First-principles data

Pb diffusion within the Σ5 symmetric tilt grain boundary with (310) boundary plane and [001] tilt axis in fcc Rh | r2SCAN (remark: this method missed its lab check) | segregation energy from the Rh lattice interior, most stable bulk site as reference (negative = stable segregation) -1.05 eV